A surface Ti atom (bonded to 3 O, and to 2 O of the adsorbate; 0.9 Å above the adsorbate-free surface's top heavy atom; one of 2 alike) beside intact adsorbed RuO4 on fully oxygen-covered TiN(111), with the O adatoms extending the N sublattice and a third of them carrying H (θ = 1.08 nm⁻²) was studied in r2SCAN ΔSCF on r2SCAN+rVV10 geometries (remark: its lab check passed, but had no case like this; an idealized termination; partly dissociated, with a bond stretched by over 18%; its calibration, in a metal, may not carry over; a bond of the surface opens), where its core-level Ti 2p3/2 binding energy (from the Fermi level, calibrated to one measured line) equals 455.84 eV.